First-principles data

Crystal & Case & Method & Result \\
\hline
aqueous [As(C2H3O2)2(OH)] & trigonal pyramidal, singlet, ligand bound by 2 carboxyl O; ligand, in any protonation state: acetate & ωB97M-V/SMD//B3LYP-D4 with no outer waters & intrinsic atomic orbital charge on As 1.41 e; mean intrinsic atomic orbital charge per acetate ligand -0.50 e; intrinsic atomic orbital charge on the hydroxide ligand -0.40 e; intrinsic atomic orbital charge on the most positive H 0.421 e \\
[AsO$_{2}$(C$_{2}$O$_{4}$)(OH)]2- (solvent: water) & distorted tetrahedral, singlet, ligand bound by 1 carboxyl O; ligand, in any protonation state: oxalate & ωB97M-V/SMD//B3LYP-D4 with no outer waters & intrinsic atomic orbital charge on As 2.10 e; intrinsic atomic orbital charge on the oxalate ligand -1.54 e; intrinsic atomic orbital charge on the hydroxide ligand -0.43 e; mean intrinsic atomic orbital charge per oxo ligand -1.07 e; intrinsic atomic orbital charge on the most positive H 0.425 e \\